Computed values

SiGe (R-3m) by GGA-PBEsol -> unit-cell parameter a 3.924 Å, cell parameter along the c axis 19.19 Å
Cd3SnTe4 (P4/mmm), Sb substituting for Sn, 1 in 4 by r²SCAN -> unit-cell parameter a 4.345 Å, cell parameter along the c axis 12.32 Å, volume change per atom 0.063 %
NaBaCeAsO6 (F-43m, cubic) by GGA-PBEsol -> unit-cell parameter a 8.130 Å
GeSi2C2Sn (I-4m2, tetragonal), gallium at the germanium position (Ga_Ge), 1 in 5 by r²SCAN -> unit-cell parameter a 3.465 Å, cell parameter along the c axis 15.39 Å, average distance from the dopant site to its 4 nearest neighbors 2.302 Å, volume change per atom -0.257 %
CdZnSeTe (R3m, rhombohedral) by r²SCAN -> unit-cell parameter a 4.332 Å, cell parameter along the c axis 21.18 Å, crystallographic density D_x 5.561 g/cm^3, average nearest-neighbor distance 2.553 Å, separation of the closest pair of atoms 2.451 Å
GeSi7 (R3m, rhombohedral) by GGA-PBEsol -> unit-cell parameter a 3.862 Å, cell parameter along the c axis 37.76 Å
Au2CoSn (P4mm, tetragonal) by GGA-PBEsol -> unit-cell parameter a 3.311 Å, cell parameter along the c axis 6.006 Å, crystallographic density D_x 14.41 g/cm^3, average nearest-neighbor distance 2.720 Å, average bond length from Co to its 10 closest atoms 2.772 Å
BaAg2O2 (I41/amd, tetragonal) by GGA-PBEsol -> unit-cell parameter a 5.816 Å, cell parameter along the c axis 10.74 Å, crystallographic density D_x 7.036 g/cm^3, average nearest-neighbor distance 2.160 Å, average bond length from Ba to its 6 closest atoms 2.799 Å
Mg2Zn3O5 (Cm, monoclinic), lithium at the zinc position (Li_Zn) (site 3 of 3), 1 in 9 by r²SCAN -> unit-cell parameter a 5.567 Å, cell parameter along the b axis 3.214 Å, cell parameter along the c axis 13.23 Å, average distance from the dopant site to its 4 nearest neighbors 1.996 Å, volume change per atom -0.985 %
HfCoSi (F-43m, cubic), tungsten at the hafnium position (W_Hf), 1 in 8 by GGA-PBEsol -> unit-cell parameter a 5.687 Å, average distance from the dopant site to its 4 nearest neighbors 2.353 Å, volume change per atom -1.796 %
GaAlN2 (P3m1, trigonal) by GGA-PBEsol -> unit-cell parameter a 3.146 Å, cell parameter along the c axis 5.095 Å
Zr6CN5 (C2/m, monoclinic) by GGA-PBE -> unit-cell parameter a 10.33 Å, cell parameter along the b axis 4.620 Å, cell parameter along the c axis 6.534 Å, crystallographic density D_x 7.066 g/cm^3, average nearest-neighbor distance 2.296 Å, conventional unit cell angle β 108.4 deg
Cd5MgS2Se4 (P3m1), Ga substituting for Cd (site 1 of 5), 6.67% Ga by GGA-PBEsol -> unit-cell parameter a 4.227 Å, cell parameter along the c axis 20.65 Å, average distance from the dopant site to its 4 nearest neighbors 2.521 Å, volume change per atom -0.325 %
MoSSe (P63mc, hexagonal) by PBE+D3(BJ) -> unit-cell parameter a 3.212 Å, cell parameter along the c axis 12.38 Å
Zr2TaNb5N5 (Pmm2), Sn substituting for Nb (site 4 of 5), 1 in 10 by r²SCAN -> unit-cell parameter a 4.395 Å, cell parameter along the b axis 4.491 Å, cell parameter along the c axis 8.808 Å, average distance from the dopant site to its 4 nearest neighbors 2.332 Å, volume change per atom 1.600 %
Ti3CN2 (P-3m1), Cl substituting for N, 1 in 8 by GGA-PBE -> unit-cell parameter a 3.073 Å, cell parameter along the c axis 7.532 Å, average distance from the dopant site to its 6 nearest neighbors 2.390 Å, volume change per atom 4.993 %